r2SCAN + T-matrix and Boltzmann transport run on beta-Si3N4, Ge incorporated on the Si sublattice, charge state -2, off-site Ge (interstitial–vacancy-like), free-carrier scattering neglected, directionally averaged (remark: this method missed its lab check on dopants that give free carriers; the defect's scattering is probably a little low; may not be converged in the phonon mesh; this method makes the pure crystal's conductivity far too high) finished: lattice thermal conductivity at 300 K (1e17 defects/cm³) = 204 W/(m K), lattice thermal conductivity at 300 K (1e18 defects/cm³) = 197 W/(m K), lattice thermal conductivity at 300 K (1e19 defects/cm³) = 159 W/(m K), lattice thermal conductivity at 300 K (1e20 defects/cm³) = 79.4 W/(m K)